## low-density a-InGaZnO4 (ρ = 5.53 g/cm³), O atom (bonded to 1 In and 2 Ga; 3.68 Å from the defect) at interstitial H (charge -1; as H on metal; nearest metals Ga at 1.5 Å, Ga at 2.5 Å, Zn at 2.8 Å, Ga at 3.3 Å and Ga at 3.4 Å)
LAK on r2SCAN geometries results
remark: such values missed their lab check; a learned potential made the glass; usually not the lowest form at this charge; includes a lasting rearrangement of the glass
quadrupole coupling C_Q of ¹⁷O: 4.96 MHz

## amorphous mixed oxide of indium, gallium and zinc in the atomic proportions 4:1:1, O atom (bonded to 2 In and 2 Ga; 2.62 Å from the defect) at interstitial H (charge -1; as a hydroxyl; nearest metals Zn at 2.2 Å, In at 2.4 Å, In at 2.6 Å, Ga at 2.7 Å and Zn at 3.2 Å)
HSE06 on r2SCAN geometries results
remark: such values missed their lab check; a learned potential made the glass; the structure isn't a minimum in HSE06; metals trap two of the electrons, and in HSE06 such forms are almost never as stable as charge +1; includes a lasting rearrangement of the glass; the sign means little, as η is near 1
quadrupole coupling C_Q of ¹⁷O: -2.31 MHz

## amorphous mixed oxide of indium, gallium and zinc in the atomic proportions 1:2:1, O atom (bonded to 2 In and 2 Ga; 3.45 Å from the defect) at an O vacancy holding one H (charge -1; as H on metal; the missing O was bonded to 1 In, 2 Ga and 1 Zn; nearest metals Ga at 1.8 Å, In at 2.0 Å, In at 2.2 Å, Zn at 2.5 Å and In at 3.2 Å)
r2SCAN results
remark: such values missed their lab check; a learned potential made the glass; the structure isn't a minimum in HSE06; metals trap two of the electrons, and in HSE06 such forms are almost never as stable as charge +1
quadrupole coupling C_Q of ¹⁷O: 3.58 MHz
field-gradient asymmetry η: 0.56